Simulation summary

A (100) slab of antiperovskite PbSr3O [#221] (outermost layer SrPb, subsurface Sr2O and, on the other side, outermost layer Sr2O, subsurface SrPb) was studied in r2SCAN+rVV10, where its average surface energy equals 0.94 J/m² and its azimuthally averaged mean surface stress (tensile > 0) equals 0.9 N/m. Within r2SCAN, a (10-11) slab of Zr3AlN2 [#194] (outermost layer Zr, subsurface N, Al (out of AlN), Zr, Zr, Zr, N (out of AlN) and N) is found to have a work function Φ of 3.19 eV. The point defect As(O) in cassiterite (SnO2) was studied in r2SCAN with HSE06 band edges (remark: further charges may be stable), where its unpaired electron count at charge +3 equals 0.00, its unpaired electron count at charge +1 equals 0.00 and its unpaired electron count at charge 0 equals 1. The point defect F(S) in ordered Hg0.5Cd0.5S [#31] (site 2a at 0 0.42 0.12) was studied in r2SCAN+rVV10 with HSE06 band edges, where its transition level ε(0/+) measured from the VBM equals 1.23 eV and its transition level ε(0/+) measured down from the CBM equals 0.01 eV. Within r2SCAN+U, a (100) slab of VInZnF6 [#5] (outermost layer half a plane of F, subsurface half a plane of F and F) is found to have a surface energy per unit area of 0.43 J/m². The (110) surface of Ca5As4P4 [C2/m] (ending in half a plane of Ca over As) was studied in r2SCAN, where its shift of the outer Ca atoms toward the vacuum, relative to the slab midplane equals -0.32 angstrom. Within r2SCAN, a (001) slab of beta-CuAgPO4 (outermost layer Cu, subsurface 2 O) is found to have an E_SS − E_V (filled surface states) of 0.24 eV, a depth of empty surface states below the conduction band minimum of 0.20 eV and a half the trace of the surface stress tensor (tensile positive) of 0.0 N/m. A (010) slab of Ba2P2S6 [#14] (outermost layer half a plane of S, subsurface half a plane of S and P, from the bulk band edges) was studied in HSE06, where its electron affinity (EA) equals 2.55 eV. The point defect O(P) in BiZnSr2P [#11] was studied in r2SCAN+rVV10 with HSE06 band edges, where its transition level ε(0/+) measured from the VBM equals 0.41 eV, its transition level ε(0/+) measured down from the CBM equals 0.42 eV, its transition level ε(−/0) measured from the VBM equals 0.60 eV and its transition level ε(−/0) measured down from the CBM equals 0.23 eV. The Ga(Hf)–V(O) center in ordered Hf0.5Zr0.5O2 [#7] (an ordered alloy) was studied in HSE06, where its total magnetisation (charge state +2) equals 1 μ_B, its total magnetisation (charge state +1) equals 0 μ_B, its total magnetisation (charge state -1) equals 0 μ_B, its total magnetisation (charge state -2) equals 1 μ_B and its total magnetisation (charge state -3) equals 0 μ_B. Within r2SCAN+rVV10, a random solid solution of HgSeTe (Te content 38.1%) [#154] is found to have a cell volume per atom of 28.0 Å3/atom. Within r2SCAN with HSE06 band edges, the point defect Hf(i) in Hf3Ba2O8 [#12] (remark: further charges may be stable) is found to have a FWHM at 300 K of the luminescence from hole capture by a centre of charge +3 of 0.62 eV.